Q: What does r2SCAN shifted to the HSE06 gap + spin-orbit coupling give for CsBi(SeO4)2 [R-3]?
A: The refractive index at 589 nm (across c) is 1.84 and the refractive index at 589 nm (along c) is 1.86.

Q: What does r2SCAN+U give for Sr2LaFe3O9 [P-3m1]?
A: The electron mass (in the ab plane) is 0.19 m_e and the electron mass (along c) is 10 m_e.

Q: What does r2SCAN+rVV10 give for SrGaSb [Pnma]?
A: The permittivity at 633 nm (ε1) is 11 and the permittivity at 633 nm (ε2) is 16.

Q: What does r2SCAN+rVV10 give for PoBr [C2/m]?
A: The electron effective mass is 0.25 m_e.